Calculated properties

Sc<sub>2</sub>Fe<sub>3</sub>Co(0001) surface in R-3m / r2SCAN / work function: 3.1 eV
Ca<sub>6</sub>NiCu<sub>5</sub>As<sub>6</sub>(10-12) surface in P-62m, spin-paired calculation / r2SCAN / work function: 3.5 eV
Th<sub>3</sub>Ni<sub>8</sub>Ge<sub>8</sub>(001) surface in I4/mmm, spin-paired calculation / r2SCAN / work function: 4.7 eV
Ti<sub>3</sub>NbTc<sub>4</sub>(211) surface in I4/mmm / r2SCAN / work function: 3.7 eV
La<sub>2</sub>AcNi<sub>6</sub>B<sub>6</sub>C<sub>3</sub>(112) surface in I4/mmm, spin-paired calculation / r2SCAN / work function: 3.2 eV
CoCu12 in Im-3, (110) surface / PBEsol / work function: 4.3 eV
distorted-rutile NbO<sub>2</sub>(100) surface in I4<sub>1</sub>/a / r2SCAN / work function: 3.9 eV
CoCuAl<sub>2</sub>(111) surface in Cmme, spin-paired calculation / r2SCAN / work function: 4.3 eV
ZrGa<sub>2</sub>Al(20-21) surface in P-3m1 / r2SCAN / work function: 4.3 eV
Sr<sub>5</sub>Ir<sub>4</sub>As<sub>4</sub>Br<sub>2</sub>F<sub>4</sub>(001) surface in I4/mmm / r2SCAN / work function: 4.1 eV
Cu4AgAu3 in I4/mmm, (112) surface / r2SCAN / work function: 4.7 eV
Cu<sub>3</sub>Zr<sub>8</sub>N<sub>12</sub>(0001) surface in R-3m / r2SCAN / work function: 5.4 eV